Calculated properties

* t-ZrO$_2$, neutral V$_{\mathrm{Zr}}$ center, 24-atom cell: LDA mean radial displacement of the defect's first coordination shell (positive outward) 0.100 Å, displacement d$_{max}$ of the most displaced host atom 0.224 Å